The reaction EtSH → C2H5S* + H* (by C-H scission; EtSH = ethanethiol) on pristine Ru(0001) (lateral cell area: 1.01 nm²) was studied in r2SCAN+rVV10, where its dTS(C–H) of the bond cleaved in the reaction equals 1.45 Å and its lower limit of the transition-state imaginary frequency equals 893 cm-1.
Within r2SCAN+rVV10, the reaction Si(nBu)(OH)3 → C4H11O3Si* + H* (by C-H scission; Si(nBu)(OH)3 = butyltrihydroxysilane) on pristine Cu(111) (lateral cell area: 0.88 nm²) (remark: crowded by its periodic images) is found to have a dTS(C–H) of the bond cleaved in the reaction of 1.75 Å and a lower limit of the transition-state imaginary frequency of 800 cm-1.
Within r2SCAN+rVV10, the reaction GaMe3 → C3H8Ga* + H* (by C-H scission; GaMe3 = trimethylgallium) on bare Mo(110) (1.12 nm² cell) is found to have a dTS(C–H) of the bond cleaved in the reaction of 1.64 Å and a lower limit of the transition-state imaginary frequency of 874 cm-1.
The reaction Hf(NEtMe)4 → C12H31HfN4* + H* (by C-H scission; Hf(NEtMe)4 = tetrakis(ethylmethylamido)hafnium) on bare W(110) (1.13 nm² cell) was studied in r2SCAN+rVV10 (remark: crowded by its periodic images), where its dTS(C–H) of the bond cleaved in the reaction equals 1.49 Å, its lower limit of the transition-state imaginary frequency equals 1136 cm-1 and its zero-point energy correction to the transition-state energy relative to the separated reactants equals -0.14 eV.
Within r2SCAN+rVV10, the reaction CH3* + H* → CH4(g) (recombinative desorption) at neighbouring atoms of two dimers in one row (Si-CH3 and Ge-H) on otherwise clean Si(001)-2×1 (2.36 nm² cell) is found to have a TS distance between the C and H atoms that become bonded of 1.44 Å, a TS bond length of the Si–C bond that is cleaved of 2.08 Å, a TS bond length of the Ge–H bond that is cleaved of 1.89 Å and a lower limit of the transition-state imaginary frequency of 1284 cm-1.
The reaction Al(CH3)3(g) + H* → Al(CH3)2* + CH4(g) (exchange with a surface group; the molecule's C atom bonds to the surface group's H atom, and the rest of the molecule stays on the surface) at a surface Al atom on AlN(0001) surface with hydrogen adatoms (three-quarters of the surface atoms H-terminated, A = 1.00 nm² per cell) was studied in r2SCAN+rVV10 (remark: other bonds change too), where its TS distance between the C and H atoms that become bonded equals 1.57 Å, its TS bond length of the Al–C bond that is cleaved equals 2.15 Å, its TS bond length of the Al–H bond that is cleaved equals 2.07 Å and its lower limit of the transition-state imaginary frequency equals 1279 cm-1.
Within r2SCAN+rVV10, the reaction Mo(NMe2)4 → C8H23MoN4* + H* (by C-H scission; Mo(NMe2)4 = tetrakis(dimethylamido)molybdenum) on clean C54-TiSi2(001) (lateral cell area: 1.57 nm²) (remark: other bonds change too; the slab has a lower form) is found to have a dTS(C–H) of the bond cleaved in the reaction of 1.56 Å, a lower limit of the transition-state imaginary frequency of 906 cm-1 and a zero-point energy correction to the transition-state energy relative to the separated reactants of -0.05 eV.
The reaction aniline → C6H6N* + H* (by C-H scission) on Co(0001), with a full layer of H in fcc hollows (0.84 nm² cell) was studied in r2SCAN+rVV10, where its dTS(C–H) of the bond cleaved in the reaction equals 1.64 Å and its lower limit of the transition-state imaginary frequency equals 597 cm-1.
Within r2SCAN+rVV10, the etch step (*CH2)(*O)2SiF + H(g) → (*O)2SiF• + *CH3 (H• breaking the Si-C back bond, from the C side; CH2 in place of one of the site's O neighbours) on hydroxylated α-cristobalite SiO2(101) with 4.9 single silanols per nm² (lateral cell area of 1.63 nm²) is found to have a carbon-hydrogen distance in the transition-state geometry, for the bond that forms of 1.41 Å, a Si-C separation at the saddle point (bond broken in the reaction) of 2.16 Å and a lower limit of the imaginary vibrational frequency at the transition state of 1062 cm-1.
Within r2SCAN+rVV10, the reaction C2H5O* → C2H4O + H* at a full inhibitor layer of ethanol (bound by EtOH → C2H5O* + ½ H2; 4.2 per nm²) on bare Pt(111) (1.67 nm² cell) (remark: other bonds change too) is found to have a dTS(C–H) of the bond cleaved in the reaction of 1.52 Å, a dTS(C–Pt) of the bond cleaved in the reaction of 3.04 Å, a lower limit of the transition-state imaginary frequency of 352 cm-1 and a ZPE correction to the barrier of -0.18 eV.
Within r2SCAN+rVV10, the reaction Et2S → C4H9S* + H* (by C-H scission, on the surface's metal atoms; Et2S = diethyl sulfide) on bare TiN(100) (1.16 nm² cell) is found to have a dTS(C–H) of the bond cleaved in the reaction of 1.67 Å and a lower limit of the transition-state imaginary frequency of 966 cm-1.
The reaction Al(CH3)3(g) + H* → Al(CH3)2* + CH4(g) (exchange with a surface group; the molecule's C atom bonds to the surface group's H atom, and the rest of the molecule stays on the surface) at a surface P atom on H-covered GaP(001)-2×2 (every dimer bearing a single H, lateral cell area of 1.18 nm²) was studied in r2SCAN+rVV10, where its TS distance between the C and H atoms that become bonded equals 1.50 Å, its TS bond length of the Al–C bond that is cleaved equals 2.11 Å, its TS bond length of the P–H bond that is cleaved equals 1.67 Å and its lower limit of the transition-state imaginary frequency equals 980 cm-1.
The reaction CH3* + H* → CH4(g) (recombinative desorption) at two neighbouring rebonded atoms at a step's foot (Si-CH3 and Si-H) on otherwise bare Si(001)-2×1 surface with rebonded SB-type steps (4.73 nm² slab cell) was studied in r2SCAN+rVV10 (remark: its electronic state is in doubt; the steps were kept buckled, though a level form with spins is lower in some methods), where its TS distance between the C and H atoms that become bonded equals 1.34 Å, its TS bond length of the Si–C bond that is cleaved equals 2.15 Å, its TS bond length of the Si–H bond that is cleaved equals 1.99 Å and its lower limit of the transition-state imaginary frequency equals 1190 cm-1.